## bare TiC(100) versus amorphous SiO₂ with 4.1 OH per nm², initial uptake of tricarbonyl(trimethylenemethane)ruthenium with no inhibitor, under 10 Pa of precursor
transition-state theory on rev-vdW-DF2//r2SCAN+rVV10 (no better than guessing on published processes) results
remark: this method missed its lab check on sticking probabilities; first steps on ideal surfaces, not a film's selectivity; one patch of a glass that a learned potential made; the limits are for a further step that takes 1 s or no time; the reference surface relaxed to a lower form; the slab has a lower form; this approach missed its lab check on selectivity; uptake on TiC(100) may be too low
lower limit of log10 of the uptake rate on TiC(100) over that on SiO2 (150 °C): 6.3
lower limit of log10 of the uptake rate on TiC(100) over that on SiO2 (250 °C): 4.5
lower limit of log10 of the uptake rate on TiC(100) over that on SiO2 (350 °C): 2.3
upper limit of log10 of the uptake rate on TiC(100) over that on SiO2 (150 °C): 8.7
upper limit of log10 of the uptake rate on TiC(100) over that on SiO2 (250 °C): 9.5
upper limit of log10 of the uptake rate on TiC(100) over that on SiO2 (350 °C): 9.8